First-principles data

At the rev-vdW-DF2 level, Zn(C2H5)2F(a) → Zn(C2H5)2(a) + F(a) on the Rh(111) facet (remark: a reactant or product has no intact minimum) shows a length of the breaking Zn-F bond in the transition state of 2.80 Å, a magnitude of the TS imaginary frequency with the slab atoms held fixed of 81 cm⁻¹ and a Bader charge on the adsorbate in the transition state (net) of -0.34 e.
According to rev-vdW-DF2, the reaction ZnF2* → ZnF* + F* on Ir(111) has a length of the breaking Zn-F bond in the transition state of 3.63 Å, a magnitude of the TS imaginary frequency with the slab atoms held fixed of 31 cm⁻¹, a Bader charge on the adsorbate in the transition state (net) of -0.37 e and a zero-point energy correction to the forward activation energy of 0.00 eV.